compound & symmetry & system & method & remark & result & lab value \\
\hline
Pt5Ni3 & Cmmm & spins alternating (100) planes & MS-B86bl & - & near-Fermi-level density of states (DOS, window half-width ≈ 0.4 eV) 1.226 states/eV per atom; largest local spin magnetic moment μ$_{spin}$ 0.898 μB & - \\
CdZn3S2Se2 & Pmm2 & - & HSE12s & - & electron band mass 0.16 m_0 & - \\
CaPr2Sc2O7 & I4/mmm & - & MACE-MPA-0 (machine-learned potential) & without LO-TO splitting & maximum zone-center phonon frequency (no LO-TO splitting) 713 cm-1 & - \\
S$_2$Se$_6$Sn$_3$Ta & P3m1 & under an applied pressure of 4.5 GPa & rev-vdW-DF2 & - & cell volume per atom 22.1 Å3/atom & - \\
GeHf$_2$O$_8$Ti & Cmmm & - & r2SCAN+rVV10 & doubtful: it includes the strain energy of another functional's geometry & heat of formation -3.24 eV per atom & - \\
Pb6CdSTe6 & R3m & - & PBEsol & - & calculated VBM–CBM gap 0.45 eV & - \\
AuFePd$_3$ & Cmcm & - & MACE-MPA-0 (machine-learned potential) & - & Voigt–Reuss–Hill shear modulus 56.57 GPa; isotropic Young's modulus in the Voigt–Reuss–Hill (VRH) scheme 151.8 GPa; Voigt-Reuss-Hill Poisson ratio ν$_{VRH}$ 0.342; polycrystalline longitudinal sound velocity 4.368 km s⁻¹; polycrystalline transverse sound velocity 2.140 km s⁻¹; Θ$_D$ (elastic) 287.7 K & - \\
anti-rutile dititanium nitride & - & (110) biaxial strain, ε$_∥$ = +2.4%, ε$_⊥$ = 0 & r²SCAN & - & near-Fermi-level density of states (DOS, window half-width ≈ 0.2 eV) 0.486 states/eV per atom; strain energy per atom 22.10 meV per atom; mean in-plane stress (negative in compression) 11.57 GPa & - \\
In4N2PAs & Pm & - & r²SCAN & - & cell volume per atom 20.6 Å3/atom & - \\
Al$_4$CoCu$_2$ & P4/mmm & - & rev-vdW-DF2 & - & calculated VBM–CBM gap 0.00 eV & - \\
Pb$_7$Se$_8$Sn & Fm$\bar{3}$m & -0.5% isotropic strain within the (001) plane & GFN1-xTB (tight binding) & - & strain energy per atom 1.179 meV per atom; mean in-plane stress (negative in compression) -1.503 GPa & - \\
C$_{13}$H$_{17}$Br$_2$N$_5$O$_2$Pt & P$\bar{1}$ & - & HSE06+D3(BJ) & doubtful: the cell isn't fully relaxed & calculated VBM–CBM gap 2.96 eV & - \\
Au$_2$CuTa$_3$Zn$_6$ & Cmmm & - & LDA & - & calculated VBM–CBM gap 0.00 eV & - \\
MnSe$_5$V & P2$_1$/m & in the NbMnSe$_5$ lattice & PBEsol+DMFT & - & largest screened d-shell local moment in the paramagnetic phase 3.253 μB; maximum instantaneous local moment of a d shell 3.472 μB & - \\
MgNa$_2$S$_4$Sn & I$\bar{4}$ & in the MgNa$_2$SnSe$_4$ lattice & HSE06 & doubtful: it relaxed to a cell whose proportions differ from the given one's by over 8% & calculated E$_g$^dir 3.238 eV; reciprocal of the direction-averaged inverse hole effective mass 0.922 m_0; Voigt–Reuss–Hill shear modulus 11.78 GPa; isotropic Young's modulus in the Voigt–Reuss–Hill (VRH) scheme 28.50 GPa; C$_{11}$ 35.26 GPa; C$_{12}$ 4.50 GPa & - \\
AsAu$_2$GaSe$_4$ & I$\bar{4}$ & - & PBE0-1/3 & - & optical absorption threshold at 10 per micron 2.477 eV; reflectance (589 nm) 34.29 %; n(589 nm) 3.826; optical constant k at λ = 589 nm 0.000; n(193 nm) 2.199; optical constant k at λ = 193 nm 1.274 & - \\
ordered In$_{0.5}$Ga$_{0.5}$Te$_{0.5}$S$_{0.5}$ & R3m & Cm chemical order, 100% hetero-pairs & rev-vdW-DF2 & - & electron band mass 0.12 m_0 & - \\
AuGaSe$_2$ & Ibam & - & SCAN & doubtful: it includes the strain energy of another functional's geometry & heat of formation -0.23 eV per atom & - \\
Cd2Nb2O7 & C2/m & on the lattice of Ca2Nb2O7 & r²SCAN & - & calculated VBM–CBM gap 3.71 eV & - \\
CoGe$_2$NiSi$_2$ & R3m & +3% isotropic strain within the (0001) plane & PBEsol & - & cell volume per atom 14.2 Å3/atom & - \\
V$_3$W$_5$ & Im$\bar{3}$m & ε_[111] = +2.4%, uniaxial & MACE-MPA-0 (machine-learned potential) & - & cell volume per atom 15.2 Å3/atom & - \\
CHfSiW & R3m & under an applied pressure of 20 GPa & r²SCAN & doubtful: the average over energy may be far from the value at the Fermi level itself, and can even change the other way & near-Fermi-level density of states (DOS, window half-width ≈ 0.2 eV) 0.266 states/eV per atom & - \\
MgGa2HfO6 & R3 & +3% uniaxial strain along [0001] & HSE06 & - & cell volume per atom 10.6 Å3/atom & - \\
carbon disulphide (CS$_2$) & P6$_3$/mmc & - & PET-OMAD-S (machine-learned potential) & doubtful: it includes the strain energy of another functional's geometry & heat of formation 1.62 eV per atom & - \\
Ag$_9$NiTa$_2$ & P4/mmm & - & r²SCAN & doubtful & heat of formation 0.51 eV per atom & - \\
MnP-type PdSn & - & ε_[100] = +1.5%, uniaxial & PBEsol & - & calculated VBM–CBM gap 0.00 eV & unstrained PdSn (B31, Pnma): band gap 0 eV (a metal, no gap) \\
Ir2Ni & P-3m1 & -1.5% biaxial strain in the (11-20) plane & PBEsol+SOC & - & near-Fermi-level density of states (DOS, window half-width ≈ 0.2 eV) 1.268 states/eV per atom; Fermi-surface average of v$_F$ 3.790 10⁵ m/s & - \\
Co$_2$Cu$_3$Ti$_5$ & P3m1 & - & PET-OMat-S (machine-learned potential) & - & C$_{44}$ 26.79 GPa; Voigt-Reuss-Hill Poisson ratio ν$_{VRH}$ 0.416; polycrystalline longitudinal sound velocity 4.573 km s⁻¹; polycrystalline transverse sound velocity 1.734 km s⁻¹; Θ$_D$ (elastic) 241.2 K & - \\
B$_2$Zr$_3$ & P4/mbm & - & r2SCAN+SOC & - & near-Fermi-level density of states (DOS, window half-width ≈ 0.2 eV) 1.012 states/eV per atom & - \\
BGaNP & C2/m & - & rev-vdW-DF2 & doubtful & reciprocal of the direction-averaged inverse hole effective mass 0.455 m_0 & - \\
PPt$_8$Sc$_2$ & P4/mmm & under an applied pressure of 4.5 GPa & r²SCAN & - & cell volume per atom 15.4 Å3/atom & - \\
Se$_4$Te$_2$VW$_2$ & P3m1 & (0001) biaxial strain, ε$_∥$ = -3%, ε$_⊥$ = 0 & r2SCAN+D3(BJ) & - & near-Fermi-level density of states (DOS, window half-width ≈ 0.2 eV) 0.170 states/eV per atom; spin polarization near E$_F$ -90.64 %; largest local spin magnetic moment μ$_{spin}$ 1.001 μB & - \\